Calculated properties

DFT-HSE06 run on bixbyite In2O3, O-site C, net spin 0 μB at charge +6 and 1 μB at charge +5 (remark: it has rearranged away from the named sites; one charge is never the lowest (negative U); an unsure charge correction; the host also self-traps holes; such barriers missed their lab check, and real ones can be far lower) finished: classical capture barrier from the configuration-coordinate curves (hole capture at charge +5) = 0.16 eV
B2GP-PLYP-D3(BJ)//ωB97X-D3(BJ) run on gas-phase dissociative electron attachment e⁻ + InCp3 → InCp2 + Cp⁻ (remark: not checked against measurements) finished: thermochemical threshold energy at 0 K = 0.38 eV
r2SCAN ΔSCF on r2SCAN+rVV10 geometries run on hydroxylated hexagonal La2O3(0001) (10.0 OH/nm²), surface O atom (bonded to H and 2 La, and to Zn of the adsorbate; level with the adsorbate-free surface's top heavy atom; one of 3 alike) beside the adsorbed product of the step O-H* + ZnEt2 → O-ZnEt* + C2H6, coverage 0.83 per nm² (remark: its lab check passed, but had no case like this; one of several forms of this termination; the surface is metastable, as it has a lower form; the product may have lower forms; a little less sure, as it converged slowly) finished: core-level O 1s binding energy (from the vacuum level of the adsorbate-free surface, calibrated to one measured line) = 534.94 eV
PBEsol on rescaled r2SCAN geometries run on Ru (P63/mmc), free-standing 0.68 nm thick (11-20) film, 5 atomic layers, with 5 Cl atoms/nm² adsorbed in an ordered layer on the top face (remark: functionals differ widely on its moments) finished: density of states at the Fermi level (per atom of the conductor) = 1.45 states/(eV atom)
HSE06 ΔSCF on r2SCAN+rVV10 geometries run on pristine α-Al2O3(0001), surface Al atom (bonded to 3 O and H; 0.4 Å above the adsorbate-free surface's top heavy atom) beside intact adsorbed SiH3Cl, coverage 0.73 per nm² (remark: its lab check passed, but had no case like this; partly dissociated, with a bond stretched by over 18%; its calibration, in a metal, may not carry over; at best metastable, as a reacted form is lower; a bond of the surface opens) finished: core-level Al 2p3/2 binding energy (from the vacuum level of the adsorbate-free surface, calibrated to one measured line) = 79.02 eV
DFT-PBEsol run on Mg at the coincidence boundary between Cu (111) and hexagonal wurtzite AlN (000-1) terminated by N, one solute atom per 0.72 nm², matched at 13:9 surface cells, rotated by 13.9°, AlN strained by -2.2% and -2.2% (remark: the same calculation in r2SCAN missed its lab check; an idealized interface, with no sites tried inside the AlN; the cell's two interfaces act on each other across the thin layer; the fracture surfaces are metastable; the conductor would break within itself first; includes a transfer of charge that parted faces wouldn't have) finished: Rice-Wang change in the work of separation per solute atom (negative if embrittling) (solute on the AlN fracture surface) = -2.57 eV
r2SCAN+rVV10 run on tetragonal (P42/nmc) HfO2 with Al on 12.5% of the cation sites and Mo on 6.25% of the cation sites, stress-free, one quasi-random Hf26Al4Mo2O64 cell (remark: the tetragonal cell is distorted, and is tetragonal only on average) finished: effective coordination number of Al = 4.5, mean bond length of Al = 1.847 Å, effective coordination number of Hf = 6.4, mean bond length of Hf = 2.121 Å, effective coordination number of Mo = 4.9, mean bond length of Mo = 1.873 Å
DFT-PBEsol run on HfB2 (No. 191), AlB2-type structure, in shear on (0001) along [2-1-10], other stresses relaxed finished: true shear stress (at 1.4% shear strain) = 3.87 GPa, true shear stress (at 3.5% shear strain) = 9.61 GPa, true shear stress (at 7% shear strain) = 18.7 GPa, true shear stress (at 10.5% shear strain) = 26.9 GPa, true shear stress (at 14% shear strain) = 33.8 GPa, true shear stress (at 17.5% shear strain) = 39.2 GPa
RPBE run on PH3/Nb(110), clean surface, coverage 0.81 per nm², reacted: split into P (on Nb) and 3 × H (on Nb), 3 P-H bonds opened (remark: the same calculation in r2SCAN+rVV10 missed its lab check; other products may be lower) finished: reactive adsorption energy from the gas (negative if exothermic) = -3.72 eV
r2SCAN+rVV10 run on OH-terminated amorphous InGaZnO4 (6.9 OH nm⁻²), band of the In-O stretch of OH bonded to Ga and In (mixed with the Ga-O stretch of OH bonded to Ga and In; one mode per cell) at the reacting site before the step O-H* + O-AlMe2* → (O)2AlMe* + CH4 (earlier: AlMe3 monomer binds at O-H and loses Me as CH4), 1.2 nm² cell (remark: one small patch, and a learned potential made the glass) finished: mean length of the stretching bonds = 2.101 Å
DD-PBE0 run on H at an interstitial site in amorphous In-Ti oxide (In:Ti = 5:1 at. ratio) (remark: a learned potential made the glass; not checked against measurements) finished: standard deviation over sites of the lowest single-hop barrier (charge +1, the proton moves to another O) = 0.31 eV
DFT-HSE06 run on 4H-SiC (P63mc), B on Si's site next to Mg on Si's site, on the quasi-cubic site of Si and the quasi-cubic site of Si, net spin 2 μB at charge -1 and 1 μB at charge -2 (remark: the spin is unsure; such values missed their lab check) finished: emission width at 0 K (electron capture at charge -1) = 0.40 eV, emission width at 0 K (hole capture at charge -2) = 0.34 eV
r2SCAN+rVV10 on rev-vdW-DF2 geometries run on clean β-Mo2N-structure W2N(001), tetragonal phase, ordered monolayer of the phosphonic acid C18H39O3P (R-PO(OH)2 → RPO3H* + ½ H2, R = octadecyl), 3.64 molecules per nm², 2 per cell (remark: not checked against measurements; the uncoated surface has a lower, rebuilt form) finished: reaction energy per molecule (from the uncoated surface and the gas, negative if favourable) = -5.28 eV
PBEsol ΔSCF on r2SCAN+rVV10 geometries run on bare monoclinic HfO2(001), N atom (in C10H30N5Ta; bonded to 2 C and Ta, and to Hf of the surface; N-C 1.47 Å, N-Ta 2.32 Å, N-surface Hf 2.16 Å) of reacted Ta(NMe2)5 (split into C8H24N4Ta (on Hf and O) and C2H6N (on Hf)), coverage 0.95 per nm² (remark: not checked against measurements; the surface is metastable, as it has a lower form; includes a rearrangement of the slab; other products may be lower) finished: core-level N 1s binding-energy shift (relative to N bonded to 2 C and Ta in gaseous Ta(NMe2)5, a mean over 5 such atoms) = 0.66 eV
harmonic transition-state theory on optB88-vdW//rev-vdW-DF2 run on reaction MoH2(NH3)Cp2* → MoH2Cp2* + NH3* on Mo/N-terminated β-Mo2N(001) (remark: the same calculation in rev-vdW-DF2 missed its lab check on barriers; an adsorbate's ring lies on the surface, and has nearly left its metal; the barrier may be far too high, as the path may not begin at the reactant's lowest pose) finished: log10 of the forward rate constant in s⁻¹ (200 °C) = 0.4, log10 of the forward rate constant in s⁻¹ (300 °C) = 2.7, log10 of the forward rate constant in s⁻¹ (400 °C) = 4.3
r2SCAN+rVV10 with HSE06 band edges run on InSb, In-site Er, in the growth that favours it most, with chemical potentials relative to the elements of -2.24 eV for Er and 0 eV for In (remark: an unsure finite-size correction; the guest's 4f shell is frozen; not checked against measurements) finished: formation energy with Fermi level at valence band top (charge 0) = 1.65 eV, formation energy with Fermi level in mid gap = 1.65 eV
binary-encounter-Bethe (BEB) theory on G0W0 levels//ωB97X-D3(BJ) run on gaseous SeF4, name: selenium tetrafluoride (remark: not checked against measurements) finished: total electron-impact ionization cross section at 200 eV = 7.15 Å², total electron-impact ionization cross section at 500 eV = 4.72 Å², total electron-impact ionization cross section at 1000 eV = 3.00 Å²
transition-state theory with Eckart tunneling on PW6B95-D3(BJ)//ωB97X-D3(BJ) run on vapor-phase abstraction reaction of (ethylcyclopentadienyl)dicarbonylrhodium with CH3 to Rh(cyclo[C(CHCH3)CHCHCHCH])(CO)2 + CH4 (remark: not checked against measurements) finished: log10 of the rate constant in cm³ molecule⁻¹ s⁻¹ (100 °C, high-pressure limit) = -16.5, log10 of the rate constant in cm³ molecule⁻¹ s⁻¹ (200 °C, high-pressure limit) = -15.9, log10 of the rate constant in cm³ molecule⁻¹ s⁻¹ (300 °C, high-pressure limit) = -15.4, log10 of the rate constant in cm³ molecule⁻¹ s⁻¹ (400 °C, high-pressure limit) = -15.0
rev-vdW-DF2//r2SCAN+rVV10 run on bare InAs(110), etch step (*AsH)(*Cl)InCl2 → the surface without it + InCl3(g) (InCl3 leaving; once the site has reacted with 3 HCl), 1.57 nm² cell (remark: not checked against measurements) finished: reaction energy (to the separated products) = 1.59 eV, desorption energy of the gaseous product = 1.59 eV
one-shot HSE06 on r2SCAN+rVV10 orbitals and geometries run on anatase TiO2 (101) (bulk I41/amd, free-standing slab, 6 cation layers), 2×1 cell, bare, doped with 1 N for O and 1 F for O per 39 Å² cell, dopants in the outermost cation layer (remark: not checked against measurements) finished: solution energy (taking up HF and NH3 and giving off H2O) = 1.047 eV per N
DFT-HSE06 run on HfSiO4 (I41/amd), interstitial Zr, in the lowest form on its migration path (remark: a rival form or path lies close; not checked against measurements) finished: relaxation volume (charge +4, Fermi level at the valence band top) = 18.6 Å³, relaxation volume (charge +4, Fermi level at the conduction band bottom) = 34.4 Å³
transition-state theory on RPBE//r2SCAN+rVV10 run on Ge(111), with one H on each top Ge atom, etch step (*Ge)3GeCl + HCl(g) → (*Ge)2GeCl2 + *GeH (HCl breaking the Ge-Ge back bond), 1.25 nm² cell (remark: r2SCAN+rVV10 missed its lab check on barriers) finished: log10 of the rate of crossing the barrier in s⁻¹ (from the gas at 1 Torr, per free site, 25 °C) = -35.7, log10 of the rate of crossing the barrier in s⁻¹ (from the gas at 1 Torr, per free site, 250 °C) = -19.1, log10 of the rate of crossing the barrier in s⁻¹ (from the gas at 1 Torr, per free site, 600 °C) = -10.1
DFT-r2SCAN run on a-In-Ga-O (cation ratio In:Ga = 3:1), In atom (bonded to 6 O; 3.58 Å from the defect) at interstitial H (charge +1; as a hydroxyl; nearest metals Ga at 2.4 Å, In at 2.6 Å, In at 2.7 Å, In at 3.4 Å and In at 3.6 Å) (remark: not checked against measurements; a learned potential made the glass; without the cell's charged background, about 0.2 eV higher per unit of positive charge; with the core hole its sign may differ) finished: initial-state In 1s binding-energy shift (relative to its element's mean in the defect-free film) = -0.08 eV, initial-state In 1s binding-energy shift (relative to the same atom without the defect) = 0.08 eV
B3LYP-D4/C-PCM run on the intermediate in the aqueous cleavage of the Ti-O bond of Ti(OH)2F-OTi(OH)3 (a cluster model of TiO2) by HCl, 3 further explicit waters, etchant at 1 mol/L, its parts already together, a path on which the metal first binds the new group; at this point: with the bond whole and a new group other than water on the metal finished: Ti-O distance (bond to the leaving group) = 2.020 Å, Ti-Cl distance (new bond) = 2.394 Å, angle between the new bond and the bond to the leaving group = 157 degrees
HSE06 on r2SCAN geometries run on a-Ga-Zn-O (cation ratio Ga:Zn = 5:1), O atom (bonded to 3 Ga at 1.82 to 1.95 Å), defect-free, quenched sample 5 (remark: such values missed their lab check; a learned potential made the glass) finished: quadrupole coupling C_Q of ¹⁷O = 6.50 MHz
DFT-r2SCAN run on manganese at a Σ7 (321)[-111] symmetrical tilt grain boundary in body-centered cubic molybdenum, substituting for Mo, 1.08 solute atoms per nm² (remark: the functionals differ on the solute's moment) finished: magnetic moment of the Mn solute = 2.77 μB
r2SCAN with a full core hole run on amorphous oxide with a metal composition of In:Ga:Zn = 2:1:2, O atom (of a hydroxyl; neighbours Zn at 2.03 Å (which has 5 O), Zn at 2.20 Å (4 O), In at 2.28 Å (5 O); H at 0.968 Å; 0.97 Å from the defect) at interstitial H (charge +1; as a hydroxyl; nearest metals Zn at 2.5 Å, Zn at 2.6 Å, In at 2.8 Å, In at 2.8 Å and In at 3.2 Å) (remark: such values missed their lab check; a learned potential made the glass; includes a lasting rearrangement of the glass) finished: shift of the onset of the O K-edge absorption (relative to the same atom without the defect) = 1.08 eV, shift of the centroid of the O K-edge absorption (relative to the same atom without the defect) = 0.62 eV
transition-state theory with Eckart tunneling on PBE0-D3(BJ)//ωB97X-D3(BJ) run on gas-phase reaction MoH2Cp2 + SiH(NH2)3 → MoH3Cp + Si(NH2)3(cyclo[CHCHCHCHCH]), second reactant: a molecular model of a hydride on nitride; surface modeled: silicon nitride (remark: not checked against measurements; another of the model's groups binds in the highest saddle, which may lie too low; needs a change of spin, so may be far slower) finished: log10 of the rate constant in cm³ molecule⁻¹ s⁻¹ (100 °C, singlet path, high-pressure limit) = -48.1, log10 of the rate constant in cm³ molecule⁻¹ s⁻¹ (200 °C, singlet path, high-pressure limit) = -39.2, log10 of the rate constant in cm³ molecule⁻¹ s⁻¹ (300 °C, singlet path, high-pressure limit) = -34.1, log10 of the rate constant in cm³ molecule⁻¹ s⁻¹ (400 °C, singlet path, high-pressure limit) = -31.3
DFT-HSE06 run on GaAs, As-on-Ga antisite next to As-site Te, charge 0, spin 1/2, about C3v symmetry, nucleus: As with 3 As at 2.51 Å, part of the defect and with the most spin finished: quadrupole coupling eQVzz/h of ⁷⁵As = -225 MHz, field-gradient asymmetry η = 0.00, net spin on the atom (in its Voronoi cell) = 0.334 electrons, net s spin on the atom (in its PAW sphere) = 0.050 electrons, net p spin on the atom (in its PAW sphere) = 0.156 electrons, net d spin on the atom (in its PAW sphere) = 0.002 electrons
DFT-HSE06 run on Si, substitutional Se next to substitutional Sn, in its lowest form at each charge finished: change in formation energy at a hydrostatic volume change of -1.5% (charge +2, Fermi level at the valence band top) = 156 meV, change in formation energy at a hydrostatic volume change of +1.5% (charge +2, Fermi level at the valence band top) = -153 meV, change in formation energy at -2% biaxial strain in the (001) plane in the most favourable orientation (charge +2, Fermi level at the valence band top) = 441 meV, change in formation energy at +2% biaxial strain in the (001) plane in the most favourable orientation (charge +2, Fermi level at the valence band top) = 69 meV, change in formation energy at -1% strain under uniaxial stress along [110] in the most favourable orientation (charge +2, Fermi level at the valence band top) = 203 meV, change in formation energy at +1% strain under uniaxial stress along [110] in the most favourable orientation (charge +2, Fermi level at the valence band top) = 14 meV
ωB97M-V/SMD//B3LYP-D4 run on hydrolysis of the Si–Ge bond in the SiGe cluster model Si(OH)2F-GeH3 by H2O in aqueous solution, 3 further explicit waters, in pure water, associative path (remark: this method missed its lab check) finished: electronic energy of the product complex relative to the separated reactants = -126.3 kJ/mol
r2SCAN with HSE06 band edges run on ordered Ga0.75Al0.25P (No. 215), P-site Sn, an ordered alloy (remark: such peaks were too low in GaN; this method missed its lab check on levels) finished: emission peak if radiative (electron capture at charge 0) = 1.25 eV